ωB97X-D3(BJ) run on the gas-phase ligand exchange W(CH3)F5 + Al(CH3)3 → W(CH3)2F4 + Al(CH3)2F finished: new W–C bond length in the first product = 2.11 angstrom, Mayer bond order (MBO) of the newly formed W–C bond in the first product = 1.07, Hirshfeld charge of W in the first product = 0.84 e, interatomic distance R(Al-F) of the newly created bond in the second product = 1.67 angstrom, Mayer bond order of the new Al-F bond in the second product = 1.06, Hirshfeld (stockholder) charge on the second product's Al atom = 0.65 e